Within r2SCAN+SOC, Rb<sub>2</sub>SnZn<sub>2</sub>Te<sub>4</sub> [C2/m, No. 12] is found to have an energy of formation of -0.74 eV per atom.
Within AM05, BaSr<sub>2</sub>CaS<sub>4</sub> [P2/m, No. 10] is found to have an energy of formation of -2.04 eV per atom.
Rb<sub>3</sub>AuBr<sub>2</sub> [Immm, No. 71] was studied in vdW-DF2, where its energy of formation equals -1.68 eV per atom.
Within PBEsol, WPdCu [Cmcm] is found to have an energy of formation of 0.16 eV per atom.